Crystal, Space group, Case, Method, Computed minimum direct band gap [eV]
F6 Fr2 Lu1 Rb1 (110), "Fm-3m, no. 225", 6.8 Å thick layer, HISS, 7.606
NaAcPb2S4, I4/mmm, "(100) surface, 11.8 Å film", HSEsol, 2.233
Hf1 S2 Se2 Ti1, "C2/m, no. 12", -, HSE06+D3, 0.659
Hg3 S1 Te2 (010), "Cmc21, no. 36", 3.8 Å thick layer, HISS, 1.923
I2 Mg1, "R-3m, no. 166", -, HISS, 5.341
C1 Ca1 F1 O3 Rb1, "P-6m2, no. 187", -, HSE12, 6.605
F1 La1 O3 Se1 (100), "P-1, no. 2", 9.2 Å thick layer, HSEsol, 5.882
S1 Se1 Zr1, "P2/m, no. 10", "two-dimensional (2D) nanosheet, 3L", r2SCAN+D3(BJ), 0.936
NaAlPo2, I4/mcm, "(101) surface, 8.0 Å film", HSE06, 1.910
Al4 In1 P5 (100), "I-4, no. 82", 13.1 Å thick layer, HISS, 1.586
Os1 Si2, "Cmce, no. 64", -, r2SCAN+rVV10, 1.210
Ge3 Si2 Sn1 (100), "C2/m, no. 12", "H-passivated thin film, t = 17.2 Å", HSEsol, 1.092